Crystal; Case; Functional; Remark; Result
Ru(CO)2 adsorbed on Ru/Si-terminated CsCl-type RuSi(110); -; r²SCAN+rVV10//rev-vdW-DF2; the same calculation in rev-vdW-DF2 missed its lab check; formation energy (against Ru(s), CH4(g), H2O(g) and H2(g)) 3.47 eV
MoCl* on C-precovered Mo(110), 5.3 C nm⁻²; supercell area of 1.12 nm²; RPBE//rev-vdW-DF2; "the same calculation in rev-vdW-DF2 missed its lab check on clean surfaces; the surface itself rearranges; the layer rearranges into a higher form than its reference, and a lower one may exist; the layer has a lower arrangement that the search missed"; "formation energy (against Mo(s), HCl(g) and H2(g)) -1.77 eV; change in adsorption energy from the clean surface (positive if weaker) -1.32 eV"
CF2* on C-precovered Ru(0001), 3.9 C nm⁻²; supercell area of 1.02 nm²; rev-vdW-DF2; "this method missed its lab check on clean surfaces; the search may have missed a lower arrangement of the layer"; "formation energy (against HF(g), CH4(g) and H2(g)) 2.02 eV; change in adsorption energy from the clean surface (positive if weaker) 0.07 eV"
self-trapped-hole peroxide center with net charge +2 in amorphous In-Zn mixed oxide ([In]:[Zn] = 1:3); on atoms within a few Å of an O site at the top of the valence band, originally bonded to Zn at 1.90 Å, Zn at 1.92 Å, Zn at 2.01 Å, Zn at 2.06 Å, Fermi level at the conduction band minimum, against the perfect film; HSE06 (relaxed in HSE06); "a learned potential made the glass; not checked against measurements, and a related check on crystals missed; one site in one model"; formation energy (charge +2) 3.09 eV
Cl-doped amorphous In-Ga-O (one Cl_O, In:Ga = 1:1); O site with bond lengths of 1.98, 2.04 Å (O–Ga) and 2.16, 2.54 Å (O–In) before defect formation, εF at the CBM, μ = ½E(Cl2) and ½E(O2); HSE06 (relaxed in HSE06); "a learned potential made the glass; not checked against measurements; one site in one model"; "formation energy (charge +1) 1.82 eV; formation energy (charge -1) 4.10 eV"
nitrogen incorporated in place of oxygen in the amorphous InGaZnO4 network; oxygen position formerly bound to gallium (1.83 Å) and zinc (1.93, 1.96 Å), electron chemical potential at the CBM, atomic references ½N2 and ½O2; DD-PBE0; "a learned potential made the glass; not checked against measurements, and a related check on crystals missed; one site in one model; includes a lasting rearrangement of the glass"; formation energy (charge +1) 6.26 eV
Si-terminated MoSi2(10-11) slab (hexagonal bulk structure) with SiClI adsorbed; -; r²SCAN+rVV10//rev-vdW-DF2; "the same calculation in rev-vdW-DF2 missed its lab check; the surface itself rearranges"; formation energy (against HCl(g), SiH4(g), HI(g) and H2(g)) -2.80 eV
Mo/N-terminated β-Mo2N(001) with adsorbed Mo(NH3)(PF3); -; optB88-vdW//rev-vdW-DF2; "the same calculation in rev-vdW-DF2 missed its lab check; some starts fell apart, so it may be short-lived"; formation energy (against Mo(s), HF(g), PH3(g), NH3(g) and H2(g)) -2.30 eV